Calculated properties

* SrPb2F6 in I4/mmm: r²SCAN+rVV10 hole conductivity effective mass (directional harmonic mean) 1.723 mₑ
* MoWS2Se2 in P-6m2, uniaxially strained by +1% along [1-100], zero transverse strain: GGA-PBE hole conductivity effective mass (directional harmonic mean) 0.730 mₑ
* AlGaO3 in Cm, applied [001]–[010] shear of +1.2%: LDA hole conductivity effective mass (directional harmonic mean) 3.598 mₑ
* Bi3Tl2LiSe6 in C2/m: RPBE hole conductivity effective mass (directional harmonic mean) 0.325 mₑ
* SnGeO4 in Pmn2_1, -1% [100] uniaxial strain: GGA-PBEsol hole conductivity effective mass (directional harmonic mean) 1.420 mₑ, strain energy 1.180 meV atom⁻¹, axial stress under uniaxial loading (tensile positive) -3.283 GPa
* Rb2N2O3Se2S in Pm, ε_biax = +0.8% in the (001) plane: GGA-PBEsol (remark: doubtful) hole conductivity effective mass (directional harmonic mean) 3.042 mₑ
* willemite-II silicon nitride, ε_biax = -2.4% in the (111) plane: GFN1-xTB (tight binding) hole conductivity effective mass (directional harmonic mean) 2.278 mₑ, strain energy 16.59 meV atom⁻¹, half-trace of the in-plane stress tensor (compression negative) -10.84 GPa
* GeSi4C5 in I-4, -2% [110] uniaxial strain: LDA hole conductivity effective mass (directional harmonic mean) 0.508 mₑ, strain energy 5.347 meV atom⁻¹, axial stress under uniaxial loading (tensile positive) -8.244 GPa
* AgLi5O2S in P4/mmm, uniaxially strained by +1.5% along [100], zero transverse strain: r²SCAN hole conductivity effective mass (directional harmonic mean) 1.162 mₑ
* huntite-type Fe3LaB4O12, ε_biax = -0.75% in the (0001) plane: r²SCAN (remark: not the ground state; doubtful) hole conductivity effective mass (directional harmonic mean) 2.516 mₑ
* Ge2Ga2O5 in P-3m1, at 0.5 GPa: rev-vdW-DF2 hole conductivity effective mass (directional harmonic mean) 1.069 mₑ
* lithium thiophosphate (Li3PS4) in I-42m, -2% [110] uniaxial strain: GGA-PBEsol (remark: doubtful) hole conductivity effective mass (directional harmonic mean) 1.394 mₑ
* Li4GeCO6 in C2, P = 8 GPa: r²SCAN hole conductivity effective mass (directional harmonic mean) 1.758 mₑ
* SnSi4C5 in R3m, -1.5% biaxial strain in the (10-10) plane: GGA-PBEsol hole conductivity effective mass (directional harmonic mean) 0.614 mₑ, strain energy 8.057 meV atom⁻¹, half-trace of the in-plane stress tensor (compression negative) -7.630 GPa
* Pb2TiSnO6 in P4mm: WC hole conductivity effective mass (directional harmonic mean) 0.651 mₑ
* HfSnS3Se in P3m1, +2.4% uniaxial strain along [1-100]: GGA-PBE hole conductivity effective mass (directional harmonic mean) 0.331 mₑ